| Crystal | Case | Functional | Remark | Result |
|---|---|---|---|---|
| initially bare amorphous HfO2, then with 0.8 HBr per nm² added | recoil ejection of Br from the surface, kick along the outward normal to the Br atom, which has 1 Br-Hf bond to the surface and is outermost, 1.19 nm² cell at 0 K, one trajectory after a recoil of 5.534 eV | r²SCAN molecular dynamics | the fragment may still share charge with the slab where its flight was stopped; a learned potential made the glass | magnetic moment within the Br's atomic spheres (at 14.8 fs) 0.00 μB; magnetic moment within the Br's atomic spheres (at 29.8 fs) 0.00 μB; magnetic moment within the Br's atomic spheres (at 47.8 fs) 0.00 μB; magnetic moment within the Br's atomic spheres (at 65.8 fs) 0.00 μB; magnetic moment within the Br's atomic spheres (at 86.8 fs) 0.00 μB; magnetic moment within the Br's atomic spheres (at 110.8 fs) 0.15 μB |
| initially bare amorphous InGaZnO4, then modified (added HBr: 0.9 per nm²) | recoil ejection of Br from the surface, kick along the outward normal to the Br atom, which has 2 Br-Zn bonds to the surface and is outermost, 1.16 nm² cell at 0 K, one trajectory after a recoil of 4.507 eV | r²SCAN molecular dynamics | the fragment may still share charge with the slab where its flight was stopped; a learned potential made the glass | magnetic moment within the Br's atomic spheres (at 16.3 fs) 0.00 μB; magnetic moment within the Br's atomic spheres (at 34.3 fs) 0.00 μB; magnetic moment within the Br's atomic spheres (at 53.8 fs) 0.00 μB; magnetic moment within the Br's atomic spheres (at 77.8 fs) 0.00 μB; magnetic moment within the Br's atomic spheres (at 107.8 fs) 0.24 μB |